Simulation summary

formula, symmetry, case, method, remark, "equilibrium activation energy Q for diffusion via Nb vacancies in the Nb-rich limit, measured from its lowest-energy site [eV]", "N-rich equilibrium activation enthalpy of diffusion via V_Nb, with its most stable site as the zero of energy [eV]"
Nb4N3, "I4/mmm, No. 139", "solute Re atoms, chemical potentials bounded by the elemental phases or spontaneous vacancy formation, competing compounds not considered", r2SCAN meta-GGA, this method missed its lab check, 5.18, 3.55